## trigonal SrAlGeH (P3m1, trigonal)
PBEsol results
calculated lowest direct bandgap: 1.315 eV

## HfMoSe3Te (Pm)
HSE03 results
max. atomic spin moment m_s: 1.962 Bohr magnetons

## NiCuAl4 (C2/m)
HSE06 results
remark: doubtful: it includes the strain energy of another functional's geometry
enthalpy of formation: -0.21 eV per atom

## monoclinic WSnS4 (tungsten tin sulfide) (Cm, monoclinic)
TASK results
N(E) within ~0.2 eV of E_F: 0.216 states/eV per atom

## BeMnTe2 (I-42d)
r2SCAN results
unit-cell parameter a: 6.058 Å
lattice constant c: 11.65 Å
D_calc: 4.959 g/cm³
average nearest-neighbor distance ⟨d_NN⟩: 2.532 Å

## monoclinic SnGeBi4Te8 (C2/m, monoclinic)
B1WC results
calculated lowest direct bandgap: 1.052 eV

## monoclinic As2Se3S (Cm, monoclinic)
r2SCAN+D3(BJ) results
enthalpy of formation: -0.10 eV per atom

## Ni3Ag6Sn2Bi (P3m1)
HSE06 results
V/N: 17.5 Å3/atom